Task: estimate the SevenNet-l3i5 (machine-learned potential) result for Cu1 Mn1 Sc2 Si4 (space group Amm2).
Answer: formation energy -0.5 eV/atom

Task: estimate the DFT-r2SCAN result for Ga4 Mg3 Pt2 (space group C2/m).
Answer: formation energy -0.6 eV/atom

Q: What does DFT-r2SCAN give for Ga3 Mo2 O12 W1 (space group C2/m)?
A: The formation energy is -2.2 eV/atom.

Task: estimate the DFT-r2SCAN result for ScWRu (space group Imma) (remark: doubtful: it includes the strain energy of another functional's geometry).
Answer: formation energy -0.2 eV/atom

Q: What does DFT-PBEsol give for CrCo2CuN (space group P4/mmm)?
A: The formation energy is -0.1 eV/atom.

Task: estimate the SevenNet-0 (machine-learned potential) result for TaNbPt14 (space group P-1).
Answer: formation energy -0.4 eV/atom

Task: estimate the BLYP result for Al5 Co6 Si1 (space group Cmmm) (remark: doubtful: it includes the strain energy of another functional's geometry).
Answer: formation energy -0.5 eV/atom

Task: estimate the LAK result for Co3 Ir1 Zr2 (space group R3̄m) (remark: doubtful: it includes the strain energy of another functional's geometry).
Answer: formation energy -0.2 eV/atom

Task: estimate the rev-vdW-DF2 result for Mn1 Te4 Zr1 (space group P3̄m1).
Answer: formation energy -0.5 eV/atom

Q: What does DFT-HSE06 give for Co1 Mg2 N4 P1 (space group I4̄2m) (remark: doubtful: it includes the strain energy of another functional's geometry)?
A: The formation energy is -0.6 eV/atom.

Task: estimate the DFT-r2SCAN result for HgSnBi2 (space group Fm-3m).
Answer: formation energy 0.2 eV/atom

Q: What does r²SCAN+rVV10 give for C₄H₃RuO₄P (space group Cc)?
A: The formation energy is -0.5 eV/atom.

Task: estimate the DFT-PBEsol result for Co1 Ni2 Si4 W2 (space group P3m1).
Answer: formation energy -0.1 eV/atom

Q: What does DFT-PBEsol give for Fe8 Hf3 V1 (space group R3m) (remark: doubtful)?
A: The formation energy is -0.3 eV/atom.

Task: estimate the r²SCAN+rVV10 result for C4H15B11Br6Sn (space group P-1).
Answer: formation energy -0.3 eV/atom

Task: estimate the SevenNet-0 (machine-learned potential) result for Ba2 Cl6 Cu1 (space group I4/mmm).
Answer: formation energy -1.9 eV/atom